First-principles data

crystal; system; functional; remark; result
adsorbate-free Cu(111); "C atom (bonded to H, 2 C and Hf; one of 5 alike) of intact adsorbed HfCp(NMe2)3, θ = 0.67 nm⁻²"; PBEsol ΔSCF on r2SCAN+rVV10 geometries; "not checked against measurements; a charge-transfer final state, so the main line may lie higher"; core-level C 1s binding-energy shift (relative to C bonded to H, 2 C and Hf in gaseous HfCp(NMe2)3, after adding the adsorbate-free surface's work function) 0.26 eV
reaction Ta((CH3)3CN)(N(CH3)2)2(NH3)* → Ta((CH3)3CN)(HN(CH3)2)(N(CH3)2)(NH2)* on N-terminated ε-TaN(10-11); -; optB88-vdW//rev-vdW-DF2; the same calculation in rev-vdW-DF2 missed its lab check; ETS − EIS, with the adsorbed reactant as initial state 0.80 eV